* Cu diffusion along the fcc Ir Σ3[1-10](112) STGB: r2SCAN (remark: this method missed its lab check) segregation energy from its most stable site in bulk Ir (negative if bound) -0.22 eV